With r²SCAN + transition-state theory, we obtain for interstitial H in amorphous In-Zn oxide (In:Zn = 1:1) (162-atom sample no. 5) (remark: a learned potential made the glass; not checked against measurements) a proton-to-deuteron diffusion coefficient ratio at 100 °C of 1.8 and a proton-to-deuteron diffusion coefficient ratio at 200 °C of 1.5.
With r²SCAN + transition-state theory, we obtain for interstitial H in amorphous In-Ga-Zn oxide (In:Ga:Zn = 3:1:1) (168-atom sample no. 6) (remark: a learned potential made the glass; not checked against measurements) a proton-to-deuteron diffusion coefficient ratio at 100 °C of 4.6.
With r²SCAN + transition-state theory, we obtain for H interstitial in amorphous In-Ga-Zn-O (In:Ga:Zn = 2:1:1) (171-atom sample no. 3) (remark: a learned potential made the glass; not checked against measurements) a proton-to-deuteron diffusion coefficient ratio at 100 °C of 4.1, a proton-to-deuteron diffusion coefficient ratio at 200 °C of 2.6, a proton-to-deuteron diffusion coefficient ratio at 300 °C of 2.1 and a proton-to-deuteron diffusion coefficient ratio at 400 °C of 1.9.